DFT results

Within PBE+D3, a neutral N interstitial in LiZnN in F-43m (48-atom cell, from the pure elements) (remark: doubtful: it includes the strain energy of another functional's geometry) is found to have an E$_f$ of 2.76 eV.

Within GGA-PBEsol, neutral Sn on the S site (next to 6 Pb) in trigonal Pb2 S3 Sn1 in P-3m1, #164 (24-atom cell, μ$_i$ = μ$_i$(pure element)) is found to have an E$_f$ of 2.77 eV.

Within r2SCAN meta-GGA, a neutral Te-site vacancy (site 1 of 2) in trigonal Hg3 S1 Te2 in P3m1, #156 (24-atom cell, μ$_i$ = μ$_i$(pure element)) (remark: doubtful) is found to have an E$_f$ of 2.41 eV.

Neutral Ti on the Zr site in hexagonal Ti2 Zr1 in P6/mmm, #191 (36-atom host supercell, Zr-rich regime) was studied in PET-OMAD-S (machine-learned potential), where its E$_f$ equals -0.03 eV.

Within GGA-PBEsol, neutral Al on the Cu site (next to 8 Al, 5 Cu and 1 Rh) in orthorhombic Al6 Cu5 Rh1 in Pmmm, #47 (24-atom cell, μ$_i$ = μ$_i$(pure element)) is found to have an E$_f$ of 1.25 eV.

Within DFT-LDA, a neutral S-site vacancy (next to 3 Mo) in hexagonal Mo1 S4 W1 in P-6m2, #187 (in-plane strain: +2.25% biaxial, plane: (0001), cell size: 24 atoms, μ$_i$ = μ$_i$(pure element)) (remark: doubtful: it includes the strain energy of another functional's geometry) is found to have an E$_f$ of 3.64 eV.

Within r2SCAN+rVV10, a neutral Ge-site vacancy in orthorhombic C2 Ge1 Si5 in Amm2, #38 (32-atom cell, μ$_i$ = μ$_i$(pure element)) (remark: doubtful: it includes the strain energy of another functional's geometry) is found to have an E$_f$ of -0.17 eV.

Within GGA-PBE, a neutral Sc-site vacancy in rhombohedral Al1 N4 Sc1 Y2 in R3m, #160 (32-atom cell, μ$_i$ = μ$_i$(pure element)) (remark: doubtful: it includes the strain energy of another functional's geometry) is found to have an E$_f$ of 9.37 eV.